First-principles data

## EuPdIn4 in Cmcm
r2SCAN results
states at the Fermi level per eV per atom of its element (Eu 5d): 0.37
states at the Fermi level per eV per atom of its element (Eu 4f): 0.49
states at the Fermi level per eV per atom of its element (Pd 4d): 0.15
states at the Fermi level per eV per atom of its element (In 5s): 0.065
states at the Fermi level per eV per atom of its element (In 5p): 0.26

## Y2Ni2Ge3 in Cmcm
r2SCAN results
mean Bader charge (Y): 1.63 e
mean Bader charge (Ni): -0.35 e
mean Bader charge (Ge): -0.86 e

## Y2NiRh3Ge4 in P-4m2
r2SCAN results
states at the Fermi level per eV per atom of its element (Y 4d): 0.72
states at the Fermi level per eV per atom of its element (Ni 3d): 0.56
states at the Fermi level per eV per atom of its element (Rh 4d): 0.50
states at the Fermi level per eV per atom of its element (Ge 4s): 0.037
states at the Fermi level per eV per atom of its element (Ge 4p): 0.37

## Tl6I3ClF2 in C2/m
r2SCAN+rVV10 results
electrons per atom (filled shells, Tl 6s): 1.9
band centre from the valence band top (filled shells, Tl 6s): -4.27 eV
electrons per atom (filled shells, Tl 6p): 0.7
band centre from the valence band top (filled shells, Tl 6p): -3.13 eV
electrons per atom (filled shells, I 5p): 5.2
band centre from the valence band top (filled shells, I 5p): -1.89 eV